Calculated properties

layered hexagonal (held flat) ZnO with Na on 8.33% of the cation sites and Al on 8.33% of the cation sites, stress-free, one quasi-random Zn40Na4Al4O48 cell; LDA (remark: the same calculation in HSE06 missed its lab check); calculated band gap (counting any defect levels): 1.02 eV
AlCl3(ads) on RuAl(100) (Al-term., 11.2 CO/nm² preadsorbed), 1.07 nm² cell; RPBE//rev-vdW-DF2 (remark: the same calculation in rev-vdW-DF2 missed its lab check on clean surfaces; it may split as it lands); adsorption energy (negative values indicate binding): 0.15 eV
amorphous H$_{12}$Si$_{108}$ (a-Si:H, 10 at.% H), reaction Si-H + NH3 → Si-NH2 + H2 of one molecule with one Si-H bond, at one 1.51 Å bond picked for a low product, with the attacked Si bonded to 1 H and 3 Si, and the leaving H to 1 Si; PBE0-D3(BJ) on r²SCAN+rVV10 geometries (remark: the same calculation in r2SCAN+rVV10 missed its lab check on reaction energies; a learned potential made the glass; some cells of the glass have a lower form); E(reacted glass) + E(gas-phase by-product) − E(pristine glass) − E(gas-phase reactant): -0.45 eV
substitutional gallium (Ga_Si) near the interface in an amorphous SiO$_2$-on-InGaZnO$_4$ stack, both layers amorphous, 1.9 Å into the amorphous SiO2 from interface 1, at a site bonded to 4 O; HSE06 (remark: one site in one model); net magnetic moment (spin only) in charge state -1: 0.00 μ_B; length of the shortest bond formed by the Ga atom, with O, charge state -1: 1.755 Å; intrinsic atomic orbital (IAO) partial charge of Ga in charge state -1: 1.12 e
reaction Ru(dmpd)2* → Ru(CH3C(CH2)CC(CH2)CH3)(dmpd)* + H* on Ru(10-11), dmpd: 2,4-dimethylpentadienyl; rev-vdW-DF2 (remark: this method puts whole depositions too far uphill; close to its periodic image, so may depend on the cell's size); ΔE$_{rxn}$ (species adsorbed separately): -3.65 eV
bare Al(111), ordered monolayer of the thiol C10H5F17S (R-SH → RS* + ½ H2, R = 1H,1H,2H,2H-perfluorodecyl), 3.63 molecules per nm², 1 per cell; optB88-vdW on rev-vdW-DF2 geometries (remark: not checked against measurements; noisy by about 0.05 eV); substrate work function before coating: 4.23 eV
hafnon (hafnium orthosilicate), P–vacancy defect pair ($\mathrm{P_{Si}}$–$\mathrm{Va_{Hf}}$), charge 0, spin 1/2, about C1 symmetry, nucleus: Hf with 8 O at 2.10 to 2.27 Å, 4.55 Å from the atom with the most spin; PBEsol on HSE06 geometries (remark: this charge is never the stable one); N↑ − N↓ in the atom's Voronoi cell: -0.001 electrons
hydroxylated monoclinic HfO2(-111), with 2.3 terminal OH and 2.3 bridging OH per nm², after adding 3.1 HF per nm², one impact of a neutral 25 eV Ar atom, incident along the normal, aimed at a point 0.1 Å from the highest Hf atom, on a line that passes 0.69 Å from F 0.3 Å above the top and 0.10 Å from Hf 1.6 Å below the top, slab at 0 K, depths below the host's highest atom, negative above it; r²SCAN molecular dynamics (remark: the total energy wasn't well conserved; one trajectory, not a mean); kinetic energy carried by the projectile 58.3 fs into the trajectory: 2.66 eV; kinetic energy carried by the projectile 96.4 fs into the trajectory: 1.64 eV; kinetic energy carried by the projectile 118.4 fs into the trajectory: 1.74 eV; kinetic energy carried by the projectile 140.4 fs into the trajectory: 1.78 eV; kinetic energy carried by the projectile 181.6 fs into the trajectory: 1.79 eV
cubic indium(III) oxide, Be dopant on an In site, charge +1, spin 1, on the In site with 6 O at a mean 2.19 Å, about C1 symmetry, nucleus: In with 6 O at 2.11 to 2.20 Å, 2.17 Å from the atom with the most spin; HSE06 (remark: a lower, rearranged state exists); e²Qq/h of ¹¹⁵In: -156 MHz; η: 0.31; N↑ − N↓ in the atom's Voronoi cell: -0.009 electrons; s-projected spin magnetization within the atom's PAW sphere: -0.005 electrons; site-projected net spin of p character (PAW sphere): -0.007 electrons; atomic d spin population ρ$_d$ (PAW sphere): -0.001 electrons
gas-phase reaction B(CH$_3$)$_3$ + CH$_3$OH → B(CH$_3$)$_2$(OCH$_3$) + CH$_4$; PBE0-D3(BJ)//ωB97X-D3(BJ) (remark: the same calculation in ωB97M-V missed its lab check on activation energies); enthalpy of activation at 298 K (singlet pathway, from separated reactants): 68.2 kJ mol⁻¹
gas-phase protolysis SiH(N(CH3)2)3 + PH3 → CH3N(CH3)Si(N(CH3)2)(PH2)N(CH3)CH3 + H2; ωB97X-D3(BJ); ΔS‡ (298 K, 1 bar, singlet path, vs. separated reactants): -160.7 J/(mol K); zero-point energy correction to the activation enthalpy from separated reactants (singlet pathway): 3.4 kJ mol⁻¹
HfF$_4$(100) surface, reaction Hf(OH)3* + F* → Hf vacancy + HfF(OH)3(g) at a top Hf atom (originally bonded to 6 F), 1.52 nm² cell; HSE06-D3(BJ)//r²SCAN+rVV10 (remark: not checked against measurements); E$_{des}$(etch product): 4.03 eV
surface reaction SiH$_2$I$_2$_ad → SiHI$_2$_ad + H_ad on Si-terminated Mo$_3$Si(110) in the presence of 8.9 coadsorbed Cl per nm², 1.35 nm² cell; RPBE//rev-vdW-DF2 (remark: not checked against measurements; it may split as it lands; the surface itself rearranges); ΔE$_{rxn}$ (species adsorbed separately): 1.33 eV
the reaction H2O2* → OOH* + H* on Rh(111) precovered with 9.9 CO per nm², 1.01 nm² cell; harmonic transition-state theory on RPBE//rev-vdW-DF2 (remark: the reactant is unbound in this method, so this means little); decadic logarithm of the forward rate coefficient in s⁻¹ at 200 °C: 1.7; decadic logarithm of the forward rate coefficient in s⁻¹ at 300 °C: 3.6; decadic logarithm of the forward rate coefficient in s⁻¹ at 400 °C: 4.9
gaseous Ir(Me-amd)(C2H4)2, name: (N,N'-dimethylacetamidinato)bis(ethylene)iridium; G0W0@ωB97X-D3(BJ)//ωB97X-D3(BJ) (remark: not checked against measurements); BE of occupied level 19 (levels counted from the highest, degeneracies grouped): 18.7 eV; BE of occupied level 20 (levels counted from the highest, degeneracies grouped): 19.1 eV; BE of occupied level 21 (levels counted from the highest, degeneracies grouped): 21.2 eV; BE of occupied level 22 (levels counted from the highest, degeneracies grouped): 23.2 eV; BE of occupied level 23 (levels counted from the highest, degeneracies grouped): 23.9 eV; BE of occupied level 24 (levels counted from the highest, degeneracies grouped): 26.6 eV
cation–anion co-doped tetragonal HfO$_2$ (P42/nmc) with La on 3.12% of cation sites and H on 1.56% of anion sites, stress-free, one quasi-random Hf31LaO63H cell; HSE06 on r²SCAN+rVV10 geometries (remark: not checked against measurements); calculated band gap (counting any defect levels): 6.03 eV
Si-rich hydrogenated amorphous silicon nitride (a-SiN:H, 13 at.% H, Si$_{52}$N$_{56}$H$_{16}$ supercell), one Ar atom; transition-state theory on PBE0-D3(BJ) on r²SCAN+rVV10 geometries (remark: not checked against measurements; the glass is a bond-switching model; uncertain by an order of magnitude or more; a real film may be far more permeable); log₁₀[P/(mol m⁻¹ s⁻¹ Pa⁻¹)] for the dilute gas at 25 °C, 5-cell median: -102.2; log₁₀[P/(mol m⁻¹ s⁻¹ Pa⁻¹)] for the dilute gas at 200 °C, 5-cell median: -69.7; log₁₀[P/(mol m⁻¹ s⁻¹ Pa⁻¹)] for the dilute gas at 400 °C, 5-cell median: -53.2
amorphous Ga-Zn oxide (Ga:Zn = 1:1), Ga atom (bonded to 4 O; 3.14 Å from the defect) at an O vacancy holding two H (charge 0; as two H on metals; the missing O was bonded to 2 Ga and 1 Zn; nearest metals Ga at 1.8 Å, Zn at 2.0 Å, Zn at 3.0 Å, Zn at 3.1 Å and Ga at 3.2 Å); LAK on r²SCAN geometries (remark: such values missed their lab check; a learned potential made the glass; includes a lasting rearrangement of the glass); gallium-71 quadrupolar coupling C_Q: 18.1 MHz
gaseous AsOBr3, name: tribromooxoarsenic; binary-encounter-Bethe (BEB) theory on G0W0 levels//ωB97X-D3(BJ) (remark: not checked against measurements); electron-impact TICS at 12 eV: 0.318 Å²; electron-impact TICS at 15 eV: 2.72 Å²; electron-impact TICS at 20 eV: 6.90 Å²; electron-impact TICS at 30 eV: 12.2 Å²; electron-impact TICS at 50 eV: 16.2 Å²; electron-impact TICS at 70 eV: 16.8 Å²
surface reaction CH$_3$CH(CH$_3$)OH_ads → CH$_3$C(CH$_3$)OH_ads + H_ads on Mo(110) with 5.3 × 10¹⁴ cm⁻² of preadsorbed Br, 1.12 nm² cell; harmonic transition-state theory on rev-vdW-DF2 (remark: this method missed its lab check on clean surfaces' barriers; the layer rearranges into a higher form than its reference, and a lower one may exist; may be too fast, as any rise to the separated fragments isn't counted); decadic logarithm of the forward rate coefficient in s⁻¹ at 200 °C: 0.6; decadic logarithm of the forward rate coefficient in s⁻¹ at 300 °C: 2.7; decadic logarithm of the forward rate coefficient in s⁻¹ at 400 °C: 4.2; decadic logarithm of the reactive sticking coefficient at 300 °C in the absence of blocking by the layer: -8.5
tungsten carbide (WC) [P-6m2], free-standing 0.43 nm diameter [0001] nanowire, 4 atoms per repeat, as W2C2; RPBE on rescaled r²SCAN geometries (remark: partly reconstructed from the ideal cut; a lower magnetic state may have been missed; another spin state competes); g(E$_F$), electronic density of states per atom at the Fermi level: 0.690 states/(eV atom)
isolated Na atom on a single MoTe$_2$ layer; transition-state theory on r²SCAN+rVV10 (remark: this method missed its lab check on barriers; only a scale, as the barrier is under 3 kT); single-path hopping rate in the most favorable direction at 25 °C: 2.5e+11 s⁻¹; single-path hopping rate in the most favorable direction at 100 °C: 3.7e+11 s⁻¹; single-path hopping rate in the most favorable direction at 250 °C: 5.9e+11 s⁻¹; single-path hopping rate in the most favorable direction at 400 °C: 7.6e+11 s⁻¹
Al substituting for Ta at the (10-11) twin boundary in WC-type TaN, one solute atom per 0.90 nm²; PBEsol (remark: not checked against measurements); change in ideal work of separation per segregant atom, Rice-Wang thermodynamic model, segregant at its most favourable site on either fracture surface (negative if embrittling): -1.38 eV
H interstitial in amorphous In-Ga-Zn-O (In:Ga:Zn = 1:2:1), 171-atom sample no. 6; HSE06 + transition-state theory with r²SCAN prefactors (remark: a learned potential made the glass; the activation energy is too high, to judge by measurements); log10 of the defect diffusivity in cm²/s, charge +1, 100 °C: -13.9; log10 of the defect diffusivity in cm²/s, charge +1, 200 °C: -11.5; log10 of the defect diffusivity in cm²/s, charge +1, 300 °C: -9.9; log10 of the defect diffusivity in cm²/s, charge +1, 400 °C: -8.8
Sb_n cluster (n = 4) on silylated α-cristobalite SiO$_2$(101) (OSiMe3 coverage 2.4 nm⁻², OH coverage 2.4 nm⁻²), unreacted with the surface; PBEsol (remark: the same calculation in r2SCAN+rVV10 missed its lab check; may include a change of the surface itself; the flat form isn't level); total energy difference, heaped or upright configuration minus flat-lying configuration: -1.97 eV
diamond cubic Si [Fd-3m], B on Si's site next to Se on Si's site, in its lowest form at each charge; DD-r²SCAN; V$_{rel}$ (q = 0): -11.0 Å3; strain derivative of the formation energy in charge state 0 under tensile biaxial strain in the (001) plane: 86 meV/%; rate of change of the formation energy with uniaxial-stress tensile strain along [110], q = 0, lowest value over orientations: 28 meV/%; dE_f/dε for uniaxial stress ∥ [110] (ε > 0 in tension, q = 0, max. over orientations): 53 meV/%
monoclinic zirconium dioxide [P2$_1$/c], Ge–Ge defect pair ($\mathrm{Ge_{Zr}}$–$\mathrm{Ge_{Zr}}$), in its lowest form at each charge; DD-r²SCAN (remark: its two charges lie on unlike sites or axes; not checked against measurements); ε(+/0) − E$_v$: 1.17 eV; shift per unit pressure of the (+1/0) defect level measured from the valence band edge, E$_T$ − E$_V$: 15 meV/GPa; pressure derivative of the (+1/0) level depth below the conduction-band minimum: -13 meV/GPa
amorphous ternary oxide containing indium and gallium in a mole ratio of 1 to 2, O atom (neighbours Ga at 1.86 Å (which has 5 O), Ga at 1.93 Å (5 O), In at 2.44 Å (6 O); 2.87 Å from the defect) at an O vacancy (charge +2; the missing O was bonded to 1 In and 2 Ga; nearest metals Ga at 2.1 Å, Ga at 2.4 Å, Ga at 2.8 Å, In at 3.2 Å and Ga at 3.4 Å), 1 eV broadening, energy scale calibrated to ZnO's measured peak; r²SCAN with half a core hole (remark: not checked against measurements; a learned potential made the glass; includes a lasting rearrangement of the glass); O K-edge XAS peak cross-section (1st of 4 peaks): 0.82 Mb; absolute height of the 2nd of 4 peaks in the oxygen K-edge absorption spectrum: 1.01 Mb; maximum cross-section of the 3rd of 4 peaks in the O K-edge absorption spectrum: 0.91 Mb; O K-edge XAS peak cross-section (peak 4 of 4): 0.49 Mb
hydroxyl-terminated α-Al$_2$O$_3$(0001) at a bridging OH coverage of 15.3 nm⁻², Al atom (in C4H10AlO3; bonded to 2 C and O, and to 2 O of the surface) of the adsorbed product of the step O-AlEt2* + O3 → O-AlEt(CH2CH2-OOOH)* (earlier: AlEt3 monomer binds at O-H and loses Et as C2H6), coverage 0.73 per nm²; r²SCAN+rVV10 (remark: the product may have lower forms); minimum bond distance r$_{min}$(Al–C): 2.01 Å; maximum Al–C bond length: 2.03 Å; Al–O bond length: 2.12 Å; shortest Al–O bond length to the surface: 1.81 Å; longest Al–O bond length to the surface: 2.05 Å; Δz above the uppermost heavy atom of the adsorbate-free surface: 1.5 Å
heavily beryllium-doped AlSb (F-43m, 1.1×10²¹ dopant atoms/cm³ on 6.25% of the aluminum sites), periodic array of neutral dopants, at the undoped r2SCAN+rVV10 lattice, no spin-orbit coupling; TASK on r²SCAN geometries (remark: not checked against measurements); doping-induced valence band edge shift (aligned at the host cores): 0.144 eV; valence-band-edge spectral weight after doping: 99 %; fraction of the valence band edge state on beryllium: 1.0 %; ΔE$_C$ on doping (host-core aligned): 0.107 eV; retained spectral weight at the conduction band minimum (CBM): 100 %; Be-projected weight of the conduction-band edge: 1.3 %
As-terminated In$_{0.5}$Ga$_{0.5}$As(001)/Al$_2$O$_3$ heterostructure, As dangling bond (backed by one As, one Ga and one In) with O in place of the As (charge 0; 1.5 Å into the In0.5Ga0.5As from the interface; nearest its centre are O at 0.0 Å, As at 1.8 Å and In at 2.1 Å) in a stack; PBEsol on HSE06 geometries (remark: atoms' shifts narrowly missed their lab check; one small model of the interface; the alloy is an ordered stand-in); initial-state contribution to the defect-induced O 1s binding-energy shift of an atom 4.5 Å from the defect's center: -0.03 eV; initial-state contribution to the defect-induced O 1s binding-energy shift of an atom 4.6 Å from the defect's center: -0.04 eV; defect-induced ΔE$_B$(Al 2p) (initial state, averaged over 2 atoms 4.7 Å from the defect center): -0.04 eV
gaseous Co(CO)(NO)(NMe3), name: carbonyl(nitrosyl)(trimethylamine)cobalt; r²SCAN-D4//ωB97X-D3(BJ) (remark: not checked against measurements); IP_vert: 6.76 eV; adiabatic IP: 6.79 eV; adiabatic electron affinity EA_ad: 0.43 eV; vertical detachment energy of the anion: 0.98 eV